DFT results

RbTmO$_2$ (0001) (R$\bar{3}$m)/InBr (010) (Cmcm) heterostructure by r2SCAN+rVV10 with HSE06 band edges (remark: 4f levels left out) → valence offset (film less substrate) 0.414 eV, conduction offset (film less substrate) 4.22 eV
CaB$_2$O$_4$ (001) (Pbcn)/TiNiSn (110) (F$\bar{4}$3m) heterostructure by r2SCAN+rVV10 with HSE06 band edges → valence offset (film less substrate) -4.00 eV, conduction offset (film less substrate) 2.62 eV
Si0.71875Ge0.28125/Si0.75Ge0.25 on Si(001) by HSE06 + SOC → electron barrier from the first layer into the second -0.0108 eV, hole barrier from the first layer into the second 0.0316 eV, calculated first layer's gap 0.915 eV, calculated second layer's gap 0.935 eV
Fd-3m ZrW2(111) on P63/mmc Ru(0001) by r2SCAN+rVV10 → work of separation 6.01 J/m², shortest distance across 2.65 Å, contact potential -0.0837 eV
AlF$_3$ (0001) (R$\bar{3}$c) with a Tm$_2$O$_2$S (0001) (P$\bar{3}$m1) overlayer by r2SCAN+rVV10 → work of separation 0.790 J/m², shortest distance across 1.78 Å, interface dipole -1.25 eV
Ca$_2$Al$_2$O$_5$ (010) (Ima2) with an InTaO$_4$ (010) (P2/c) overlayer by r2SCAN+rVV10 → work of separation 1.96 J/m², shortest distance across 1.85 Å, interface dipole -0.289 eV
ZrSSe/PtTeS van der Waals heterostructure by HSE06 with r2SCAN's spin-orbit shift → calculated lower sheet's gap 1.23 eV, calculated upper sheet's gap 1.38 eV
CdSe/Hg$_{0.125}$Zn$_{0.5625}$Cd$_{0.3125}$Se$_{0.8125}$Te$_{0.1875}$ heterojunction on Zn$_{0.125}$Cd$_{0.875}$Se(001) by HSE06 + SOC → electron barrier from the first layer into the second 0.193 eV, hole barrier from the first layer into the second -0.317 eV, calculated first layer's gap 1.37 eV, calculated second layer's gap 1.25 eV
ScB$_2$ (10$\bar{1}$1) (P6/mmm) with a ZrB$_2$ (10$\bar{1}$1) (P6/mmm) overlayer, coincidence cell 2 by r2SCAN+rVV10 → work of separation 2.80 J/m², shortest distance across 1.80 Å, contact potential 0.344 eV
Fd-3m YIr2(110) on Im-3m W(110) by r2SCAN+rVV10 → work of separation 5.11 J/m², shortest distance across 2.41 Å, contact potential -0.493 eV
LaAsTe (001) (Pnma) with a ZnSe (100) (F$\bar{4}$3m) overlayer by r2SCAN+rVV10 → work of separation 0.765 J/m², shortest distance across 2.61 Å, interface dipole 0.945 eV
Pbcn BiVO4(010) on R-3m Sb2Te3(0001) by r2SCAN+rVV10 → work of separation 0.317 J/m², shortest distance across 3.11 Å, interface dipole 0.351 eV
CdP$_2$ (100) (Pna2$_1$) with a LaCuOSe (101) (P4/nmm) overlayer by r2SCAN+rVV10 → work of separation 0.707 J/m², shortest distance across 2.23 Å, interface dipole -1.31 eV
CuSbS$_2$ (001) (Pnma) with a TiSe$_2$ (0001) (P$\bar{3}$m1) overlayer by r2SCAN+rVV10 → shortest distance across 3.27 Å, interface dipole 1.18 eV
Al$_2$O$_3$ (100) (C2/m)/PbZrO$_3$ (001) (Pbam) heterostructure by r2SCAN+rVV10 with HSE06 band edges → valence offset (film less substrate) -0.815 eV, conduction offset (film less substrate) 2.29 eV
CuTe (001) (Pmmn) with a MoO$_2$ (100) (P2$_1$/c) overlayer, coincidence cell 2 by r2SCAN+rVV10 → work of separation 0.475 J/m², shortest distance across 2.95 Å, contact potential -0.398 eV
BaO$_2$H$_2$ (011) (P2$_1$/c) with a Ti$_5$Si$_4$ (100) (P4$_1$2$_1$2) overlayer by r2SCAN+rVV10 (remark: this method failed a lab check: work of separation) → work of separation 1.83 J/m²
In$_{0.25}$Al$_{0.125}$Ga$_{0.625}$As/Al$_{0.1875}$Ga$_{0.8125}$As$_{0.75}$Sb$_{0.25}$ heterojunction on GaAs(001) by HSE06 + SOC → electron barrier from the first layer into the second 0.296 eV, hole barrier from the first layer into the second -0.261 eV, calculated first layer's gap 1.16 eV, calculated second layer's gap 1.19 eV
RbGeI$_3$ (100) (Pm$\bar{3}$m)/Ga$_2$O$_3$ (100) (C2/m) heterostructure by r2SCAN+rVV10 with HSE06 band edges → valence offset (film less substrate) 3.27 eV, conduction offset (film less substrate) -0.540 eV
ZrO$_2$ (001) (P4$_2$/nmc) with a CdSe (11$\bar{2}$0) (P6$_3$mc) overlayer by r2SCAN+rVV10 → work of separation 0.484 J/m², shortest distance across 2.31 Å, interface dipole -0.392 eV
CuGaS$_2$ (101) (I$\bar{4}$2d) with a Gd$_3$NbO$_7$ (111) (Cmcm) overlayer by r2SCAN+rVV10 → work of separation 1.50 J/m², shortest distance across 1.82 Å
PtS$_2$/BiOI van der Waals heterostructure by r2SCAN+rVV10 with HSE06 band edges (remark: this method failed a lab check: barrier for holes) → hole barrier from the lower sheet into the upper 0.0827 eV
TmOI (001) (P4/nmm)/RuAl$_2$ (111) (Fddd) heterostructure, coincidence cell 2 by r2SCAN+rVV10 with HSE06 band edges (remark: 4f levels left out) → valence offset (film less substrate) -3.31 eV, conduction offset (film less substrate) 0.113 eV
bilayer LiNH3I by r2SCAN+rVV10 → work of separation 0.291 J/m², shear stiffness 12.0 GPa/nm, gap between the layers' outermost nuclei 0.789 Å
CuSe$_2$ (001) (Pnnm) with a Ru$_4$Si$_3$ (001) (Pnma) overlayer by r2SCAN+rVV10 → work of separation 2.14 J/m², shortest distance across 2.30 Å, contact potential -0.599 eV
Mg$_4$Nb$_2$O$_9$ (0001) (P$\bar{3}$c1) with an Ag (111) (Fm$\bar{3}$m) overlayer by r2SCAN+rVV10 → shortest distance across 2.75 Å, interface dipole 1.17 eV
La$_2$SiO$_5$ (100) (P2$_1$/c) with a LaPb$_3$ (110) (Pm$\bar{3}$m) overlayer by r2SCAN+rVV10 → shortest distance across 2.42 Å, interface dipole 1.92 eV
intermetallic Au$_3$In in Pmmn by r²SCAN → formation energy -0.14 eV per atom
In2AlN3 in Cmc21 by HSE → complexity factor of the electrons in HSE06 0.9, electron mass in HSE06, in the lightest direction 0.19 mₑ, electron mass in HSE06, in the heaviest direction 0.19 mₑ, least vertical distance from the electrons' band to the next, near its edge, in HSE06 2.72 eV, assured complexity factor of the electrons in HSE06 0.9, assured density-of-states mass of the electrons in HSE06 0.18 mₑ
Cd$_{0.0625}$Mg$_{0.9375}$S$_{0.125}$Te$_{0.875}$/CdSTe (Te content 62.5%) heterojunction on CdTe(001) by HSE06 + SOC → electron barrier from the first layer into the second -1.13 eV, hole barrier from the first layer into the second -0.353 eV, calculated first layer's gap 2.58 eV, calculated second layer's gap 1.09 eV
Gd$_3$Si$_5$ in contact with SiGe (110) by r2SCAN with HSE06 band edges (remark: 4f levels left out) → electron barrier 0.888 eV, hole barrier 0.146 eV
In0.75Al0.125Ga0.125As/In0.875Al0.125As on In0.625Al0.375As(001) by HSE06 + SOC → electron barrier from the first layer into the second -0.00690 eV, hole barrier from the first layer into the second -0.0375 eV, calculated first layer's gap 0.637 eV, calculated second layer's gap 0.592 eV